[PBEsol] Cs1 Ga1 Se2 (space group C2/c): lowest optical phonon frequency at Γ (imaginary shown as negative) = 24.79 cm-1, mean electronic dielectric constant ε∞ = 4.584, n∞ (orientational average) = 2.141
[HSE06] MgRhPtAl (space group F-43m): density of states within about 0.2 eV of the Fermi energy = 0.308 states/eV per atom, mean carrier speed at the Fermi energy = 6.028 10⁵ m/s
[PBEsol] Nb2 Pd1 Pt3 Ti6 (space group I4mm): density of states within about 0.4 eV of the Fermi energy = 1.143 states/eV per atom, highest Gamma-point phonon wavenumber of the calculated cell = 283.1 cm-1
[vdW-DF-cx] C1 Hf2 Rh6 (space group Fm-3m): density of states within about 0.2 eV of the Fermi energy = 0.673 states/eV per atom
[PET-MAD-S 1.6 (machine-learned potential)] Ga2 Mo1 Ti2 (space group C2/m): Hill-averaged shear modulus GH = 61.89 GPa, VRH Young's modulus = 159.8 GPa, Poisson's ratio (Voigt–Reuss–Hill average) = 0.291, speed of sound (longitudinal, polycrystalline) = 5.444 km/s, transverse sound velocity vt of the polycrystalline aggregate = 2.956 km/s, θD from elastic constants = 393.6 K
[PBEsol+SOC] Mo1 Si6 Zr2 (space group C222): calculated energy band gap = 0.00 eV
[SG4] Mo2H (space group I41/amd), on the lattice of V2H: density of states within about 0.4 eV of the Fermi energy = 0.658 states/eV per atom
[r2SCAN+D3(BJ)] In4SeS3 (space group Cm), +1% biaxial strain in the (100) plane, other dimensions held (remark: without LO-TO splitting): ω_max(Γ) = 304 cm-1
[HSE06] Ag2 Ba2 H2 Se1 Te1 (space group P4mm), on the lattice of Ba2Ag2SeTeF2: calculated minimum direct band gap = 2.255 eV
[PBEsol] Sn1 V6 W1 (space group Pm-3), on the lattice of V6WGe: electrical resistivity at 300 K = 49.6 uOhm cm
[PBEsol] Ga4 In1 Mg1 O8 (space group F-43m): lowest optical phonon frequency at Γ (imaginary shown as negative) = 124.4 cm-1
[HISS] Pd2 Pt1 Sc1 (space group P4/mmm), at 15 GPa (remark: without LO-TO splitting): ω_max(Γ) = 251 cm-1